{"formula": "In2Ge2O7 (111) covered by ScGe (111)", "xc": "r2SCAN+rVV10", "remark": "this method failed a lab check: work of separation", "W_sep [J/m²]": 2.11}